Formula  Space group  Theory  Result
NbInSrO₅  C2/c  r2SCAN + spin-orbit coupling  electronic band gap at the r2SCAN+SOC level 3.15 eV
OsRb₂OCl₅  I4mm  r2SCAN+rVV10  distance between the nearest osmium and oxygen atoms 1.72 angstrom; distance between the nearest osmium and chlorine atoms 2.36 angstrom; distance between the nearest rubidium and chlorine atoms 3.41 angstrom
CsRbBeF4  P21/m  r2SCAN  stiffness matrix element C11 39.2 GPa; stiffness matrix element C12 11.9 GPa; stiffness matrix element C13 16.8 GPa; stiffness matrix element C22 40.2 GPa; stiffness matrix element C23 16.7 GPa; stiffness matrix element C33 46.9 GPa
IrRhFe₆  P4/mmm  r2SCAN  Rh-site V_zz 1.69 ×10²¹ V/m²; asymmetry parameter η of the Rh EFG tensor 0.00